[HSE] tetragonal SnAuCsS₃ (P4/mcc, #124): calculated least direct gap = 2.96 eV, calculated band gap with spin-orbit coupling = 2.78 eV
[HSE] orthorhombic TaAsO₄ (Pnna, #52): calculated least direct gap = 4.39 eV, calculated band gap with spin-orbit coupling = 4.25 eV, density = 6.64 g/cm³, energy above competing phases = 67 meV/atom
[HSE] MgCdZn2Te4 (I-42m): calculated least direct gap = 2.21 eV, calculated band gap with spin-orbit coupling = 1.91 eV
[HSE] PbTiO4 (I41md): calculated least direct gap = 2.69 eV, calculated band gap with spin-orbit coupling = 2.71 eV, density = 7.37 g/cm³, energy above competing phases = 91 meV/atom
[HSE] tetragonal ZnHgMg₂S₄ (I-42m, #121): calculated least direct gap = 2.83 eV, calculated band gap with spin-orbit coupling = 2.81 eV
[HSE] orthorhombic ordered Mg₀.₄Cd₀.₆Se (Cmc2₁, #36): calculated least direct gap = 2.31 eV
[HSE] rhombohedral Ba₂PBr (R-3m, #166): calculated least direct gap = 1.88 eV, calculated band gap with spin-orbit coupling = 1.86 eV
[HSE] monoclinic Rh₂BaSi₉ (C2/c, #15): calculated least direct gap = 0.55 eV, calculated band gap with spin-orbit coupling = 0.35 eV
[HSE] CsPb2I5 (I4/mcm): calculated least direct gap = 2.73 eV
[HSE] orthorhombic ordered Mg₀.₇₅Cd₀.₂₅O (Pmn2₁, #31): calculated least direct gap = 3.85 eV
[HSE] monoclinic TiDyO₃Cl (C2/m, #12) (remark: 4f levels left out): calculated least direct gap = 4.95 eV, calculated band gap with spin-orbit coupling = 4.91 eV
[HSE] monoclinic Ge₂SiS₆ (C2/c, #15): calculated least direct gap = 2.94 eV
[HSE] orthorhombic ReLi₅N₄ (Pmmn, #59): calculated least direct gap = 4.09 eV
[HSE] orthorhombic Ca₂BiO₆P (Cmc2₁, #36): calculated least direct gap = 4.75 eV
[r2SCAN+U] triclinic Ti₇Fe₁₃O₃₀ (P1, #1): calculated least direct gap = 0.83 eV
[HSE] Ba2Ti3O8 (C2/m): calculated least direct gap = 4.36 eV